First-principles data

Task: estimate the rVV10 result for a 2D slab of Sn2SSe3 [Cm] (thickness of 2 layers) (remark: doubtful).
Answer: ionization energy 6.1 eV

Q: What does DFT (PBEsol) give for a neutral N vacancy (next to 2 Ga and 2 In) in In3Ga2AlN6 [P2] (24-atom cell) (remark: doubtful: it relaxed to a cell whose proportions differ from the given one's by over 8%)?
A: The cell spin magnetic moment is 0.211 Bohr magnetons and the maximum local spin moment is 0.015 Bohr magnetons.

Task: estimate the DFT (PBEsol) result for a thin film exposing the (10-10) face of La3Pd6Zn2Al (~10 Å thick, indexed on the ordered crystal's axes, outermost La replaced by Sc) (remark: doubtful: the cells may differ in a second way, such as a distortion that only some of them made, so their differences needn't come from the stated change).
Answer: mean NN distance 2.596 Å, height difference Δz between the highest and lowest atoms 8.389 Å and minimum distance d_min from a substitution site to any atom in the rest of the slab 2.762 Å

Q: What does r²SCAN+D3(BJ) give for ZrSe2 [C2/m]?
A: The lattice parameter along the a axis is 6.558 Å, the b lattice parameter is 3.795 Å and the unit-cell parameter c is 6.690 Å.

Q: What does HISS give for tantalum incorporated on the hafnium sublattice (Ta_Hf) in HfNi6Sb [P4/mmm] (site fraction 1/4)?
A: The electronic density of states near the Fermi level (within about 0.4 eV) is 0.371 states/eV per atom.

Q: What does hybrid DFT (HSE06) give for Nb substituting for As (3-fold site) in As2Se3 [C2/m] (1 in 12) (remark: doubtful)?
A: The cell spin magnetic moment is 0.500 Bohr magnetons and the maximum local spin moment is 0.539 Bohr magnetons.

Task: estimate the hybrid DFT (HSE06) result for Ti2Cr2CuTe8 [Imm2].
Answer: net magnetic moment μ 0.5 Bohr magnetons per atom

Task: estimate the DFT (r2SCAN) result for Ca4Pt3 [R-3m].
Answer: lattice parameter along the a axis 4.900 Å and unit-cell parameter c 24.00 Å

Q: What does r²SCAN+D3(BJ) give for SnWMoSe3S3 [Cm]?
A: The mixing energy relative to SnWMoS6 and SnWMoSe6 in the Cm structure is 5.571 meV atom⁻¹.

Q: What does DSH give for Cd3SeTe2 [Cc]?
A: The calculated largest energy gap near the Fermi level is 1.744 eV and the calculated gap between the highest occupied and lowest unoccupied levels is 1.744 eV.

Task: estimate the DFT (r2SCAN) result for titanium incorporated on the iridium sublattice (Ti_Ir) (site 1 of 2) in NbIr [Pmma] (site fraction 1/12).
Answer: substitution energy 1.3 eV

Task: estimate the DFT (PBEsol) result for the (110) face of ScPtGaAl [Cmc21] (film thickness 11.5 Å).
Answer: calculated bandgap 0.0 eV

Q: What does HSEsol give for the (100) face of Sr2NbO4 [I4/mmm] (film thickness 6.0 Å) (remark: doubtful: it includes the strain energy of another functional's geometry)?
A: The surface energy is 1.1 J/m².

Task: estimate the DFT (r2SCAN) result for chlorine incorporated on the oxygen sublattice (Cl_O) (4-fold site) in Mg2BiAsO6 [Cmcm] (site fraction 1/24) (remark: doubtful: the moment doesn't fit the electron count, so bands are partly filled on this k-mesh).
Answer: cell spin magnetic moment 0.630 Bohr magnetons and maximum local spin moment 0.042 Bohr magnetons

Q: What does BLYP give for the (100) face of Ni3Fe [P4/nmm] (film thickness 4.9 Å)?
A: The electronic density of states near the Fermi level (within about 0.2 eV) is 1.717 states/eV per atom, the spin polarization near E_F is -80.31 % and the maximum local spin moment is 2.889 Bohr magnetons.

Q: What does DFT (r2SCAN) give for cobalt incorporated on the nickel sublattice (Co_Ni) in NiSeS [P213] (site fraction 1/8)?
A: The substitution energy is -0.1 eV.